Simulation summary

When HCN on the (101) face of low-cristobalite SiO$_{2}$ bearing 4.9 single silanol groups per nm² (molecularly adsorbed at 0.61 per nm²) is calculated with r2SCAN+rVV10, the distortion energy of the surface on adsorption is 0.17 eV, the energy cost of distorting the adsorbate from its free geometry to its adsorbed geometry is 0.00 eV, the adsorbate-surface interaction energy relative to the deformed fragments is -0.76 eV, the E$_{ads}$,nl (nonlocal dispersion part of the adsorption energy) is -0.10 eV, the change in zero-point vibrational energy on adsorption is 0.04 eV and the ω$_{max}$ of the adsorbate (harmonic) is 3283 1/cm.